Calculated properties

orthorhombic TiSi2 [Fddd, #70], randomly distributed H interstitials, 6.2 per 100 lattice sites
functional: r2SCAN on PBEsol geometries
approximate percentage of the projected density of states at E_F on Ti atoms: 83 %
approximate percentage of the projected density of states at E_F on Si atoms: 17 %
approximate percentage of the projected density of states at E_F on H atoms: 0.0 %

monoclinic ZrO2 [P2_1/c, #14], zirconium self-interstitial, charge -1, spin 1/2, about C1 symmetry, nucleus: Zr with 6 O at 2.13 to 2.48 Å and 2 Zr at 2.63 to 2.67 Å, part of the defect, 2.67 Å from the atom with the most spin
functional: r2SCAN on HSE06 geometries
remark: hardly checked against measurements for such a metal; much of the isotropic part may be the PAW potential's error; the isotropic part is numerically unsure by about 3 MHz; the orbital term is left out, and may be large; the isotropic part lacks core polarization; in a test radical the isotropic part was over 25% off the all-electron value
⁹¹Zr isotropic hyperfine coupling constant: -82.5 MHz

gaseous GeBr3I, name: tribromoiodogermane
functional: binary-encounter-Bethe (BEB) theory on Hartree-Fock orbitals with an ωB97M-V threshold
remark: not checked against measurements
total ionization cross section at an incident electron energy of 100 eV: 17.8 Å²
total ionization cross section at an incident electron energy of 200 eV: 13.1 Å²
total ionization cross section at an incident electron energy of 500 eV: 7.28 Å²
total ionization cross section at an incident electron energy of 1000 eV: 4.31 Å²

amorphous SiO2 with 4.1 OH per nm², reaction O-H* + CoCp(CO)2 → O-Co(CO)2* + CpH (CoCp(CO)2 = dicarbonyl(cyclopentadienyl)cobalt), 1.45 nm² cell, gas at 10 Pa
functional: transition-state theory on ωB97M-V//r2SCAN+rVV10
remark: r2SCAN+rVV10 missed its lab check on sticking probabilities; a lower path may exist; one patch of a glass that a learned potential made; other bonds change too; the slab has a lower form
Arrhenius activation energy of the surface reaction starting from the adsorbed state at 250 °C: 1.95 eV
log10 k_fwd (k_fwd in s⁻¹, adsorbed reactant) at 250 °C: -5.7
log10(k_−1/s⁻¹) for the reverse step at 250 °C: 4.2
log10 of the probability of reaction per gas-surface collision at 250 °C: -14.7

clean Cu(111) surface, tetrakis(dimethylamido)hafnium adsorbed on a full inhibitor layer of methanethiol (bound by MeSH → CH3S* + ½ H2; 6.1 per nm²), 1.48 nm² cell
functional: r2SCAN+rVV10
smallest separation between an N atom of the molecule and an H atom of an inhibitor: 2.57 Å
h(Hf) of the precursor above the uppermost heavy atom of the unperturbed layer: 3.6 Å
Q_Bader(adsorbate): 0.01 e

reaction CCHC* → CHC* + C* on Si-terminated HfSi(210) (axes b < c < a)
functional: harmonic transition-state theory on RPBE//rev-vdW-DF2
remark: the surface itself rearranges
log10(k_rev/s⁻¹) at 300 °C, per site at unit coverages: 6.5

monoclinic HfO2 [P21/c], Nb on Hf's site next to a vacancy of O, on the O site with 3 Hf neighbours at a mean 2.08 Å, net spin 1 μB at charge +2 and 0 μB at charge +1
functional: HISS
remark: a lower electronic state was found; the host also self-traps holes; such values missed their lab check
emission linewidth at 0 K for hole capture by the +1 charge state: 0.48 eV

isolated neutral Ti–Ni diatomic system, lowest electronic state found, head-on collision, by centre-of-mass energy
functional: scalar-relativistic r2SCAN
remark: not checked against measurements; r2SCAN's free Ti atom has a configuration that isn't the lowest in CCSD(T)
classical turning point at 1 eV: 1.510 Å
classical turning point at 3 eV: 1.436 Å
classical turning point at 10 eV: 1.295 Å
classical turning point at 30 eV: 1.123 Å
classical turning point at 100 eV: 0.903 Å

first transition state in the aqueous cleavage of the Si-N bond of SiH(OH)2-NHSiH3 (a cluster model of silicon nitride) by acid hydrolysis with H3O⁺, 3 further explicit waters, etchant at 1 mol/L, associative path; at this point: Si-O forms
functional: B3LYP-D4/C-PCM
remark: the vibrations don't confirm a saddle
Si–N distance to the leaving group: 1.891 Å
magnitude of the imaginary wavenumber: 12 1/cm
Si···O distance for the bond being formed: 2.495 Å
∠(forming bond, bond to LG): 174 degrees

[PdCl(OH)(H2O)2](aq), square planar, singlet
functional: B3LYP-D4/C-PCM with no outer waters
O–H bond length for the most positively charged H: 0.973 Å
zero-point vibrational energy: 168.7 kJ/mol
number of atoms directly bonded to the palladium atom: 4

gas-phase dissociative ionization e⁻ + AlMe(SiH3) → AlMe⁺ + SiH3 + 2 e⁻
functional: ωB97M-V//ωB97X-D3(BJ)
remark: not checked against measurements
thermodynamic threshold (T = 0 K): 9.06 eV

the reaction cyclo[C(CC)CHCH(O)CHCHCH]* + O* → cyclo[C(CC)CCH(O)CHCHCH]* + OH* on Mo(111)
functional: optB88-vdW//rev-vdW-DF2
remark: the same calculation in rev-vdW-DF2 missed its lab check
activation energy relative to the separately adsorbed reactants: 1.54 eV

amorphous In-Ga-Zn oxide (In:Ga:Zn = 3:1:2), O atom (neighbours In at 2.04 Å (which has 5 O), In at 2.07 Å (5 O), In at 2.08 Å (5 O)), defect-free, quenched sample 3, 1 eV broadening, energy scale calibrated to ZnO's measured peak
functional: LAK with a full core hole on r2SCAN geometries
remark: not checked against measurements; a learned potential made the glass
σ_peak (O K-edge absorption, 1st of 2 peaks): 0.96 Mb
X-ray absorption cross-section σ at the 2nd of 2 O K-edge peaks: 0.44 Mb

amorphous Al2O3 with 7.2 OH/nm², reaction Hthd → thd* + H* (by O-H scission; Hthd = 2,2,6,6-tetramethyl-3,5-heptanedione (enol)), 2.22 nm² cell, gas at 10 Pa
functional: transition-state theory on optB88-vdW//r2SCAN+rVV10
remark: r2SCAN+rVV10 missed its lab check on sticking probabilities; one patch of a glass that a learned potential made; the product can fall back, so it assumes a further step that takes 1 s; the slab has a lower form; with estimated vibrations
log10 of the site-normalized net reaction rate in s⁻¹ at 150 °C, with competing channels neglected: -11.2
log10 of the site-normalized net reaction rate in s⁻¹ at 250 °C, with competing channels neglected: -9.7
log10 of the site-normalized net reaction rate in s⁻¹ at 350 °C, with competing channels neglected: -10.4
log10 of the site-normalized net reaction rate in s⁻¹ at 450 °C, with competing channels neglected: -11.2

tetragonal YCoGa5 [P4/mmm, #123], r2SCAN structure
functional: LAK
ρλ along the a axis at constant λ: 14.4 ×10⁻¹⁶ Ω m²
product of bulk resistivity and electron mean free path for current along c, with constant mean free path: 34.8 ×10⁻¹⁶ Ω m²
ρ×λ figure of merit (constant mean free path, from the isotropic average of the conductivity tensor): 17.9 ×10⁻¹⁶ Ω m²

amorphous In-Ga-Zn oxide (In:Ga:Zn = 2:1:3), O atom (bonded to 2 Ga and 1 Zn; 3.89 Å from the defect) at an O vacancy holding two H (charge +2; as one H on metal and a hydroxyl; the missing O was bonded to 1 In and 3 Zn; nearest metals Zn at 1.7 Å, Zn at 2.2 Å, Zn at 2.2 Å, In at 2.5 Å and Zn at 3.0 Å)
functional: r2SCAN
remark: not checked against measurements; a learned potential made the glass; without the cell's charged background, about 0.2 eV higher per unit of positive charge; with the core hole its sign may differ
initial-state oxygen 1s core-electron binding energy minus its mean value in the film without defects: 0.21 eV
initial-state O 1s core-level shift (CLS) from the same atom's binding energy in the pristine structure: 0.15 eV